Calculated properties

With r2SCAN+rVV10//rev-vdW-DF2, we obtain for AlH(CH₃)Br(a) → Al(CH₃)Br(a) + H(a) on the Al-terminated (110) face of Al₃Ti (remark: this method puts whole depositions too far uphill) a ΔE_rxn (species adsorbed separately) of 0.00 eV.